We ran DFT-LDA on the (100) surface of HgTe (space group I-4m2) (5.9 Å film) and found that its density of states within about 0.2 eV of the Fermi level is 0.408 states/eV per atom.
When a C dopant on a P site (site 2 of 2) in rhombohedral ordered GaP₀.₄As₀.₆ (space group R3m, #160) (1/8 substitution) is calculated with DFT (PBEsol), the lattice constant a is 3.898 Å, the lattice constant c is 48.05 Å, the mean distance from the doped site to its 4 nearest neighbours is 2.051 Å and the change in volume per atom is -2.432 %.
When monoclinic C₅Ta₄Zr (space group C2/m, #12) is calculated with DFT (PBEsol), the shortest distance between two atoms is 2.204 Å.
We ran rev-vdW-DF2 on Nb substituting for Sn in Sn2GeSe6 (space group P-3m1) (1 in 8) (remark: doubtful: the average over energy may be far from the value at the Fermi level itself, and can even change the other way) and found that its density of states within about 0.4 eV of the Fermi level is 0.299 states/eV per atom.